[r²SCAN+rVV10] CrSe₃ (space group P2₁/m): field gradient Vzz (Cr) = -1.88 ×10²¹ V/m², field gradient's asymmetry (Cr) = 0.41, quadrupole coupling size (Cr) = 6.81 MHz, highest NQR line (Cr) = 3.50 MHz
[r²SCAN] PrRh₃B₂ (space group P6/mmm): permittivity at 633 nm (ε1) = -3.6, permittivity at 633 nm (ε2) = 17